{"compound": "PH* → H* + P* on Si-terminated Mo3Si(110)", "method": "rev-vdW-DF2", "TS P···H distance (bond cleavage) [Å]": 2.20, "imaginary frequency of the transition state (magnitude, rigid slab) [cm^-1]": 426, "net charge on the adsorbate at the saddle point (Bader partitioning) [e]": -0.88, "ZPVE correction to the forward barrier height [eV]": -0.06}
{"compound": "gaseous GaEt3", "system": "name: triethylgallium (TEGa)", "method": "binary-encounter-Bethe (BEB) theory on Hartree-Fock orbitals with an ωB97M-V threshold", "remark": "not checked against measurements", "electron-impact TICS at 10 eV [Å²]": 0.385, "electron-impact TICS at 12 eV [Å²]": 1.05, "electron-impact TICS at 15 eV [Å²]": 2.79, "electron-impact TICS at 20 eV [Å²]": 7.35, "electron-impact TICS at 30 eV [Å²]": 13.9, "electron-impact TICS at 50 eV [Å²]": 19.2}